First-principles data

With RPBE//r²SCAN+rVV10, we obtain for rearranged NH2/NH-terminated amorphous Si3N4 after adsorption of 3.4 HCl/nm² (1.16 nm² cell) (remark: a rebuilt layer, which a real surface needn't reach; one patch of a glass that a learned potential made; the starting surface has a lower form) a shift of the vacuum level from the unmodified surface, relative to the potential deep in the slab of 1.37 eV.
With r²SCAN+rVV10, we obtain for reconstructed α-cristobalite SiO2(101) bearing NH2, after adsorption of 4.9 HCl/nm² (1.63 nm² cell) (remark: the surface is metastable, as it has a lower form) a shift of the vacuum level from the unmodified surface, relative to the potential deep in the slab of 2.29 eV.